{"formula": "zinc-blende CuCl", "sg": "F-43m", "xc": "PBEsol", "remark": "doubtful", "long-wavelength index of refraction (isotropic average)": 2.432, "experiment": "refractive index 1.9727 (cubic, single crystal, at 589 nm, 298 K)"}